{"formula": "ScInSi2O7", "sg": "No. 5", "case": "neutral oxygen-site vacancy (site 4 of 4), 33-atom cell, from the pure elements", "xc": "r²SCAN", "ΔEf [eV]": 5.80}
{"formula": "cadmium gallate spinel", "case": "neutral antisite cadmium on the gallium sublattice, 28-atom cell, from the pure elements", "xc": "r²SCAN+rVV10", "remark": "doubtful: it includes the strain energy of another functional's geometry", "ΔEf [eV]": 4.10}
{"formula": "NaSrIn3P4", "sg": "P-43m", "case": "neutral In vacancy, 36-atom cell, from the pure elements", "xc": "GGA-PBE", "ΔEf [eV]": 3.11}
{"formula": "Li2TaNbO6", "sg": "No. 38", "case": "neutral antisite niobium on the lithium sublattice, 30-atom cell, from the pure elements", "xc": "GGA-PBE", "ΔEf [eV]": 3.46}
{"formula": "selenium", "sg": "No. 152", "case": "neutral interstitial lithium, 27-atom cell, from the pure elements", "xc": "r²SCAN", "remark": "doubtful: it includes the strain energy of another functional's geometry", "ΔEf [eV]": -0.34}
{"formula": "kochkarite (PbBi4Te7)", "case": "neutral bismuth-site vacancy (site 2 of 2), 36-atom cell, from the pure elements", "xc": "PBE+D3(BJ)", "remark": "doubtful", "ΔEf [eV]": 2.80}
{"formula": "Cd2SeTe", "sg": "No. 1", "case": "neutral interstitial oxygen, 24-atom cell, from the pure elements", "xc": "GGA-PBEsol", "ΔEf [eV]": -0.39}
{"formula": "lithium zinc antimonide", "sg": "No. 36", "case": "neutral antimony-site vacancy, 24-atom cell, from the pure elements", "xc": "GGA-PBE", "remark": "doubtful: it includes the strain energy of another functional's geometry", "ΔEf [eV]": 2.24}
{"formula": "2H-MoTe2", "sg": "P63/mmc", "case": "neutral Te interstitial, 24-atom cell, Te-rich", "xc": "SevenNet-0 (machine-learned potential)", "remark": "doubtful: it includes the strain energy of another functional's geometry", "ΔEf [eV]": 2.15}
{"formula": "GaBP2", "sg": "No. 160", "case": "neutral boron-site vacancy, 28-atom cell, from the pure elements", "xc": "rev-vdW-DF2", "remark": "doubtful: it includes the strain energy of another functional's geometry", "ΔEf [eV]": 0.95}
{"formula": "ZrTaSnSe6", "sg": "P3m1", "case": "neutral Sn-on-Zr antisite, 36-atom cell, from the pure elements", "xc": "rev-vdW-DF2", "ΔEf [eV]": 3.69}
{"formula": "In2MnFeO6", "sg": "No. 187", "case": "neutral oxygen self-interstitial, 30-atom cell, from the pure elements", "xc": "GGA-PBE", "remark": "not the ground state", "ΔEf [eV]": -0.38}